First-principles data

Crystal; Symmetry; Case; Functional; Theoretical bandgap [eV]; measured
C11b niobium disilicide; -; strained +4.5% in shear between [100] and [001]; HSE03; 0.00; unstrained NbSi2 (P6222): band gap 0 eV (a metal, no gap)
sphalerite-type cadmium selenide; -; -; HSEsol; 1.42; band gap 1.7 eV (sphalerite, 300 K, direct)
CoCu; P-3m1, trigonal; -; HSE06 hybrid DFT; 0.00; -
alpha-PbO2; Pbcn; -1.6% uniaxial strain along [001]; optPBE-vdW; 0.00; unstrained PbO2 (β, P42/mnm): optical gap 1.7 eV